Calculations on Zn2In2As2SeS (space group Pm) (1 + 1 superlattice) with PBEsol yield a volume of 24.7 Å³/atom.

With PBEsol, we obtain for CeSnO4 (space group P4/nmm) (2 + 2 superlattice) a volume of 12.1 Å³/atom.

Calculations on Fe2PtPdSi2 (space group P4mm) with WC yield a volume of 12.9 Å³/atom.

Calculations on TlInSn2Bi2 (space group Pm, monoclinic) (superlattice with a 1 + 1 repeat) with PET-OMAD-S (machine-learned potential) yield a volume of 28.4 Å³/atom.